Task: estimate the PBEsol result for V<sub>Au</sub>[0] (site 1 of 3) in Al<sub>3</sub>Au<sub>4</sub>La<sub>2</sub>Si in #115 (simulation box of 30 atoms).
Answer: density of states within about 0.4 eV of the Fermi level 0.526 states/eV per atom

Q: What does PBEsol give for the (010) surface of TlMnCl3 in Pnma (3.8 Å film)?
A: The computed band gap is 2.01 eV.

Q: What does rVV10 give for the (11-20) surface of InSn in P-6m2 (14.6 Å film) (remark: doubtful: the cells may differ in a second way, such as a distortion that only some of them made, so their differences needn't come from the stated change)?
A: The work function is 4.21 eV.

Task: estimate the r2SCAN result for the CuNi<sub>3</sub>Fe<sub>2</sub> (1 0 1) surface in #123 (film thickness 12.1 Å).
Answer: computed band gap 0.00 eV

Task: estimate the HSE06 result for CuLi<sub>2</sub>SbS<sub>4</sub> in #7.
Answer: computed band gap 2.07 eV

Q: What does vdW-DF2 give for iodine on the tellurium site (ITe) (3-fold site) in FeRuTe4 in P2/m (substitution level 1/16)?
A: The net spin moment of the cell is 0.998 μB and the largest spin moment on one atom is 0.363 μB.

Task: estimate the PBEsol result for SnPtSe in #29 (remark: doubtful: the gap is so narrow that the bands may be inverted).
Answer: hole mass (harmonic mean over directions) 0.353 m_e

Q: What does r2SCAN give for Si<sub>Ga</sub> in Ga<sub>2</sub>Rh<sub>2</sub>Ge in #164 (1 of 12 replaced)?
A: The density of states within about 0.4 eV of the Fermi level is 0.434 states/eV per atom.

Task: estimate the r2SCAN result for the Al<sub>4</sub>CrHf (0 0 1) surface in #51 (film thickness 19.7 Å).
Answer: work function 4.22 eV

Task: estimate the PBEsol result for a 2D sheet of Hf<sub>2</sub>SiAsTe<sub>2</sub> (remark: doubtful).
Answer: density of states within about 0.4 eV of the Fermi level 0.252 states/eV per atom

Q: What does r2SCAN+rVV10 give for a neutral Cl-on-Br antisite in Cs2RuCl2Br4 in I4/mmm (36-atom cell, from the pure elements)?
A: The defect formation energy is -0.29 eV.

Task: estimate the PBEsol result for HgZnCd<sub>4</sub>S<sub>4</sub>Se<sub>2</sub> in #8.
Answer: longitudinal speed of sound in a polycrystal 3.894 km/s, transverse speed of sound in a polycrystal 1.803 km/s and elastic Debye temperature 206.8 K

Q: What does HSE06 give for Al<sub>Ga</sub> in GaFe<sub>3</sub>Ta<sub>2</sub> in #194 (1 of 6 replaced) (remark: doubtful: it includes the strain energy of another functional's geometry)?
A: The substitution energy is -0.10 eV.

Task: estimate the r2SCAN result for Ta substituting for Nb (next to 6 C) in Nb2W4C3N3 in P3m1 (16.7% Ta).
Answer: lattice constant a 2.929 Å, lattice constant c 17.18 Å, mean distance from the doped site to its 6 nearest neighbours 2.287 Å and change in volume per atom -0.040 %

Task: estimate the PET-MAD-S 1.6 (machine-learned potential) result for V<sub>Zr</sub>[0] (site 1 of 4) in Zr<sub>2</sub>B in #160 (24-atom host supercell, Zr-rich regime).
Answer: defect formation energy 3.94 eV

Q: What does vdW-DF-cx give for In<sub>3</sub>Si<sub>3</sub>PTe<sub>8</sub> in #1 (intermediate pair configuration) (remark: doubtful: the moment doesn't fit the electron count, so bands are partly filled on this k-mesh)?
A: The net spin moment of the cell is 0.742 μB and the largest spin moment on one atom is 0.043 μB.

Task: estimate the HSE06 result for the In<sub>2</sub>Au<sub>5</sub> (0 0 1) surface in #15 (film thickness 11.3 Å).
Answer: computed band gap 0.00 eV

Task: estimate the PBEsol+DMFT result for IrRuO<sub>4</sub> in #109.
Answer: largest lasting moment of a d shell in the paramagnet 0.350 μB, largest instantaneous moment of a d shell 1.498 μB and mass enhancement of the quasiparticles 1.262

Task: estimate the r2SCAN result for the Ag<sub>2</sub>Nb<sub>3</sub> (1 1 0) surface in #139 (film thickness 7.1 Å).
Answer: work function 4.44 eV

Q: What does r2SCAN+rVV10 give for BiSnSbTe<sub>4</sub> in #10?
A: The energy of formation is -0.22 eV/atom.

Task: estimate the PBEsol result for the Nb<sub>6</sub>Ta<sub>2</sub>Ti (0 0 1) surface in #12 (film thickness 15.1 Å).
Answer: surface energy 2.76 J/m2

Q: What does r2SCAN give for ordered Ba<sub>0.5</sub>Sr<sub>1.5</sub>Cu in #12?
A: The lattice constant a is 19.35 Å, the lattice constant b is 4.389 Å and the lattice constant c is 14.13 Å.

Q: What does r2SCAN give for AlGaBP<sub>3</sub> in #1?
A: The computed band gap is 1.15 eV.

Task: estimate the rVV10 result for a 2D sheet of In<sub>2</sub>Po<sub>5</sub> in #12 (2 ML).
Answer: mean electron mass 0.15 m_e